DFT results

[r2SCAN+rVV10] Ag3TcBr6Cl2 (C2/m): electrons per atom (filled shells, Cl 3p) = 5.5, band centre from the Fermi level (filled shells, Cl 3p) = -3.01 eV
[r2SCAN+U] neodymium molybdenum oxide (Nd3MoO7) (P212121): electrons per atom (filled shells, Nd 5d) = 1.2, band centre from the valence band top (filled shells, Nd 5d) = -3.36 eV, electrons per atom (filled shells, Mo 4d) = 3.5, band centre from the valence band top (filled shells, Mo 4d) = -4.65 eV, electrons per atom (filled shells, O 2p) = 4.9, band centre from the valence band top (filled shells, O 2p) = -3.05 eV